Calculations on a Be atom occupying a Zn lattice site (Be_Zn) in S3 Se1 Zn4 (P4̄3m) (chemically ordered alloy) with DD-RSH-CAM yield a nearest-neighbour Be–S distance, charge state 0 of 2.15 Å and a Be off-site displacement, q = 0 of 0.01 Å.